Ca₂TiSnO₆ (P4/mmm) / MACE-MPA-0 (machine-learned potential) / elastic tensor component C44 82.16 GPa / Poisson's ratio (Hill) 0.269 / polycrystalline P-wave velocity 8.034 km/s / transverse wave speed c_T in a polycrystalline solid 4.514 km/s / Θ_D (elastic) 642.9 K
GaGe2InTe5 (P3m1) / DFT-LDA / enthalpy of formation -0.15 eV per atom
Sr2HgB2O6 (R-3m), -3% biaxial strain in the (0001) plane / LAK / average electron effective mass 0.40 m_e
Pd3Ir (Pm-3m) / r2SCAN meta-GGA / cell volume per atom 14.7 A^3/atom
Cu₂WS₂Se₂ (Fmm2), at 4 GPa / MACE-MPA-0+D3(BJ) (machine-learned potential) / cell volume per atom 19.9 A^3/atom
K2LuAgI6 (Fm-3m) / PET-OMAD-S+D3(BJ) (machine-learned potential) / cell volume per atom 38.4 A^3/atom
SnCdO2, sheet / DFT (PBE) / lattice parameter a 4.163 Å / average nearest-neighbour interatomic distance 2.232 Å / thickness excluding van der Waals radii 1.741 Å
HfSiO4 (F-43m) / DFT (PBE) / frequency of the lowest Γ-point optical mode (negative values denote imaginary frequencies) 52.21 cm-1 / relative permittivity ε_r (electronic contribution, averaged over directions) 2.233 / mean long-wavelength refractive index 1.494 / Δn (n_e − n_o) 0.000 [measured: HfSiO4 (phase not stated): electronic permittivity = 3.8]